Simulation summary

formula & space group & system & theory & result & lab value \\
\hline
CdAs2 & I4122 & Pt substituting for As, 1 in 16 & DFT (PBEsol) & calculated widest gap near the Fermi level 0.248 eV; calculated gap between filled and empty levels 0.000 eV & undoped CdAs2 (I4122): band gap = 1.0 eV (298 K) \\
Ga6PAs5 & Pmm2 & - & RS-DDH & calculated widest gap near the Fermi level 1.335 eV; calculated gap between filled and empty levels 1.335 eV & - \\
CaPS$_3$ & No. 14 & Sb dopant on a S site (site 2 of 3), sublattice concentration 1/24 & hybrid DFT (HSE06) & calculated widest gap near the Fermi level 1.832 eV; calculated gap between filled and empty levels 1.099 eV; net spin moment of the cell 1 μB & - \\
zirconium(IV) molybdate (ZrMo$_2$O$_8$) & No. 164 & Cu dopant on a Mo site, with 16.7% copper & GW (G₀W₀@r²SCAN) & calculated widest gap near the Fermi level 2.379 eV; calculated gap between filled and empty levels 0.900 eV & - \\